indium gallium aluminum antimonide (InGa3Al3Sb7) (#1), neutral missing antimony atom (site 4 of 7), 28-atom cell by HSE06 → calculated energy of the lowest unoccupied state relative to the highest occupied state 0.000 eV
ordered Ta0.2Nb0.8Mn (#123) by r2SCAN → length of lattice vector a 3.049 angstrom, unit cell dimension c 15.26 angstrom, calculated density 9.686 g/cm3, mean nearest-neighbour distance 2.641 angstrom, minimum interatomic distance 2.639 angstrom
ordered YCu2Ga0.5Al1.5 (#21) by r2SCAN → length of lattice vector a 5.793 angstrom, cell parameter along the b axis 5.822 angstrom, unit cell dimension c 10.09 angstrom
PtSbAs (#198) by SevenNet-l3i5 (machine-learned potential) → isotropic aggregate V_P 3.908 km/s, shear sound speed (polycrystalline) 1.829 km/s, Debye temperature from elastic wave velocities 222.4 K
NbCuAl intermetallic (#107) by MS1 (remark: doubtful: it includes the strain energy of another functional's geometry) → E_form -0.27 eV per atom
LaAuSn intermetallic (#216) by r2SCAN+D3(BJ) → average volume per atom 27.7 Å^3/atom
ordered Sn0.25Si0.75O2 (#5), neutral missing silicon atom (site 1 of 2), 24-atom cell by r2SCAN+rVV10 → total magnetic moment per cell 4 Bohr magnetons, maximum spin magnetic moment on a single atom 0.805 Bohr magnetons
benitoite-type BaSi4O9, iridium incorporated on the silicon sublattice (4-fold site), 1 in 8 by r2SCAN+D3(BJ)-ATM → ΔE_sub 9.06 eV
MgYPd4Sn2 (R-3m) by HSE06 (remark: doubtful: it includes the strain energy of another functional's geometry) → E_form -0.93 eV per atom
HfVS2Se2, neutral missing vanadium atom in a sheet, 36-atom cell by HSE06 (remark: doubtful) → WF 6.04 eV
calcium germanide (CaGe2), (11-20) film, about 10 Å thick, with Ba for the outermost Ca by PBEsol → WF 2.49 eV
barium scandium bismuth oxide (Ba2ScBiO6) (#225), neutral interstitial oxygen, 30-atom cell by DSH → calculated largest eigenvalue gap in the neighborhood of the Fermi level 4.785 eV, calculated energy of the lowest unoccupied state relative to the highest occupied state 4.785 eV
RhPt8Pd2 intermetallic (#12), (001) surface plane, 17.8 Å film by PET-OMAD-S (machine-learned potential) → surface formation energy 2.02 J m-2
ZrAu2Al2 intermetallic, (100) film, about 8 Å thick, with Ga for the outermost Al by PBEsol → mean nearest-neighbour distance 2.636 angstrom, thickness d from the bottommost to the topmost atom 7.988 angstrom
Zr5Cu2Al intermetallic (#139), (100) surface plane, 10.7 Å film by r2SCAN → surface formation energy 1.70 J m-2
In4Ga2TeSe5 (#156), silicon incorporated on the gallium sublattice (next to 1 In and 3 Se), 1 in 6 by rev-vdW-DF2 → calculated energy of the lowest unoccupied state relative to the highest occupied state 0.000 eV
ordered MoS1.4Se0.2Te0.4 (#8), sheet, 1 layer by HSE06+D3(BJ) (remark: doubtful) → conduction band minimum below the vacuum level 3.99 eV
Ni3Au4 (I4/mmm), Pd substituting for Au (13-fold site), 1 in 20 by PBEsol → near-Fermi-level density of states (DOS, window half-width ≈ 0.4 eV) 1.165 states/eV per atom, spin polarization around the Fermi energy -30.99 %, total magnetic moment per cell 5.565 Bohr magnetons, maximum spin magnetic moment on a single atom 0.569 Bohr magnetons
SrAgAl6 intermetallic (#123), neutral missing silver atom, 32-atom cell, from the pure elements by HSE06 (remark: doubtful: it includes the strain energy of another functional's geometry) → formation enthalpy 1.09 eV
YCrPt6 (P4/mmm) by PBEsol → near-Fermi-level density of states (DOS, window half-width ≈ 0.4 eV) 0.948 states/eV per atom, spin polarization around the Fermi energy 45.05 %, maximum spin magnetic moment on a single atom 2.567 Bohr magnetons
zirconium tin sulfide (Zr5Sn3S) (#193), neutral missing zirconium atom (8-fold site), 36-atom cell by r2SCAN+SOC → near-Fermi-level density of states (DOS, window half-width ≈ 0.4 eV) 0.547 states/eV per atom
U2Ni2In intermetallic (#127), (100) surface plane, 3.7 Å film by r2SCAN → magnetic moment per atom 1.24 μB per atom
ScTaRuIr (F-43m), neutral Sc vacancy, 32-atom cell, from the pure elements by HSE06 (remark: doubtful: it includes the strain energy of another functional's geometry) → formation enthalpy 2.05 eV
BaSrTe2 (R-3m), neutral Cu interstitial, 28-atom cell, from the pure elements by MS-PBEl (remark: doubtful: it includes the strain energy of another functional's geometry) → formation enthalpy 1.75 eV